First-principles data

Q: What does r2SCAN give for orthorhombic AlCuNi (Imm2) (with the lattice vectors of PtCuAl)?
A: The mean nearest-neighbour distance is 2.604 angstrom and the average Ni-site bond length (12 nearest neighbors) is 2.672 angstrom.

When NbKO3 (perovskite, Amm2) is measured, the static permittivity is 700 (298 K).
Task: estimate the PBEsol result for rhombohedral NbKO3 (R3m).
Answer: static dielectric constant 43.8

Q: What does HSE06 give for W2Ru3Cu3 (Amm2)?
A: The calculated E_gap is 0.00 eV.

Task: estimate the HISS result for rhombohedral GaIn4Sb5 (R3m).
Answer: V/N 33.2 Å^3/atom

Q: What does PBEsol give for cubic ZnCd3O4 (P-43m) ((110) in-plane biaxial strain of -0.5%)?
A: The strain energy per atom is 0.281 meV per atom and the ⟨σ_∥⟩ (tension positive) is -0.603 GPa.

Task: estimate the PBEsol result for MgLaAg2Al (I-4m2) (on the lattice of MgLaCu2Al).
Answer: mean nearest-neighbour distance 2.690 angstrom and average Ag-site bond length (5 nearest neighbors) 2.567 angstrom

Q: What does r²SCAN+rVV10 give for Hf2CSn (R3m) (remark: doubtful: it includes the strain energy of another functional's geometry)?
A: The E_form is -0.88 eV per atom.

Task: estimate the PBEsol result for rhombohedral Zn5SeTe4 (R3m).
Answer: m_e* 0.10 m0

Q: What does HSE06 give for 1T-MoTe2?
A: The density of states within about 0.2 eV of the Fermi energy is 0.303 states/eV per atom and the average band velocity magnitude at E_F is 3.709 10⁵ m/s.

Q: What does r2SCAN give for HfSiC2 (Pmn21)?
A: The V/N is 11.5 Å^3/atom.

Q: What does r2SCAN give for Cd2Hg3STe4 (Cm) (-2.4% uniaxial strain along [010], other dimensions held)?
A: The strain energy per atom is 4.031 meV per atom and the uniaxial stress (+ tensile, − compressive) is -1.639 GPa.

Task: estimate the WC result for tetragonal PdCoZr4 (P4/mmm).
Answer: density of states within about 0.2 eV of the Fermi energy 0.888 states/eV per atom, spin polarisation of the electronic states near the Fermi level -2.82 % and highest spin moment of any atom 0.831 μB

Task: estimate the r2SCAN result for Sc2N (I41/amd).
Answer: unit-cell edge length a 4.455 angstrom, c lattice constant 9.658 angstrom, ρ 3.602 g cm⁻³ and mean nearest-neighbour distance 2.234 angstrom

Task: estimate the r²SCAN+D3(BJ) result for monoclinic P2S (P2_1/m).
Answer: calculated E_gap 0.56 eV

Q: What does r²SCAN+rVV10 give for monoclinic PbB2SO2F2 (Cm) (remark: doubtful)?
A: The hole effective mass (harmonic mean over directions) is 0.906 m0.

Q: What does r2SCAN give for monoclinic Ga2Au2TeSe3 (C2)?
A: The calculated E_gap is 0.50 eV.

Task: estimate the r2SCAN result for In5PAs3Sb (R3m).
Answer: softest optical mode frequency at q = 0 (negative if unstable) 29.00 1/cm, directionally averaged lattice thermal conductivity κ_L at 300 K 12.72 W m⁻¹ K⁻¹, basal-plane (⊥ c) lattice thermal conductivity at T = 300 K 13.93 W m⁻¹ K⁻¹, lattice contribution to the c-axis thermal conductivity at 300 K 10.31 W m⁻¹ K⁻¹ and orientation-averaged phonon thermal conductivity at 300 K for isotopically pure material 12.76 W m⁻¹ K⁻¹

Task: estimate the r2SCAN result for cubic Tl2MgCa (Fm-3m).
Answer: E_form -0.33 eV per atom

Q: What does HSE12s give for LaMo2Si2C (P4/mmm)?
A: The V/N is 16.1 Å^3/atom.

Task: estimate the LDA result for rhombohedral GaInS2 (R3m) ((0001) in-plane biaxial strain of -3%).
Answer: calculated E_g^dir 1.609 eV

Task: estimate the PET-OMat-S (machine-learned potential) result for monoclinic HgLi2SiS2Se2 (C2).
Answer: isotropic shear modulus μ (Hill approximation) 17.04 GPa, Young's modulus (Voigt–Reuss–Hill average) 44.17 GPa, ν_H 0.296, longitudinal sound speed in the polycrystalline material 3.732 km/s, transverse elastic wave velocity in the polycrystal 2.007 km/s and Debye temperature derived from elastic moduli 235.3 K

Q: What does PBEsol give for hexagonal MgBaOPo (P6_3mc) ((0001) in-plane biaxial strain of +3%) (remark: without LO-TO splitting)?
A: The highest phonon wavenumber at q = 0 (without LO–TO splitting) is 616 1/cm.

Q: What does CHGNet 0.3.0 (machine-learned potential) give for rhombohedral SnPbS2 (R-3m) ((0001) in-plane biaxial strain of +1%)?
A: The V/N is 26.2 Å^3/atom.

Task: estimate the PBEsol result for hexagonal CaO (P6_3/mmc).
Answer: ω_max(Γ) of the simulation cell 520.9 1/cm

Task: estimate the PBEsol result for rhombohedral GaIn4Sb3As2 (R3m).
Answer: V/N 30.8 Å^3/atom

Q: What does SG4 give for orthorhombic Mg2SrSe3 (Immm)?
A: The V/N is 23.4 Å^3/atom.

Task: estimate the vdW-DF-C09 result for trigonal Pb2In7 (P-31m).
Answer: V/N 27.4 Å^3/atom

Q: What does PBEsol give for TaB (Cmcm)?
A: The density of states within about 0.2 eV of the Fermi energy is 0.210 states/eV per atom and the average band velocity magnitude at E_F is 6.668 10⁵ m/s.

Task: estimate the HSE06 result for rhombohedral Zn3MgS2Se2 (R-3m).
Answer: calculated E_gap 0.45 eV

Task: estimate the TASK result for MgCd3Sn2O8 (R-3m) (remark: doubtful).
Answer: hole effective mass (harmonic mean over directions) 2.321 m0

Task: estimate the r2SCAN result for SnHfO4 (Pmmm).
Answer: V/N 12.3 Å^3/atom

Q: What does PET-OMat-S (machine-learned potential) give for LuRuSn (P4/nmm)?
A: The compression modulus is 81 GPa.